Computed values

monoclinic Co10 Nb1 Ta1 (C2/m) | SCAN+rVV10 (remark: doubtful: it includes the strain energy of another functional's geometry) | energy of mixing from TaCo5 and NbCo5 in the Cmmm structure: 0.093 meV/atom